Crystal; Symmetry; Theory; Formation energy referenced to the P3m1 phases of GaAl5As4Sb2 and GaAl5P4Sb2 [meV/atom]
Al10Ga2As7PSb4; Cm; optPBE-vdW; 4.403
Ga2Al10As3P5Sb4; Cm; optPBE-vdW; 5.297